First-principles data

At the rev-vdW-DF2 level, SiH2I2* scission to SiH2I* + I* on Si-terminated IrSi (011) (axis convention b < a < c) precovered by 19.1 Ir nm⁻² (1.57 nm² of surface per periodic cell) (remark: the surface itself rearranges; the saddle is mainly another motion than the bond's breaking) shows a breaking I-Si bond distance at the TS of 2.50 Å, a modulus of the imaginary harmonic frequency of the transition structure on a rigid slab of 78 cm^-1, a net Bader charge of the adsorbate at the transition state of 0.38 e and a zero-point vibrational energy correction to the forward reaction barrier of -0.02 eV.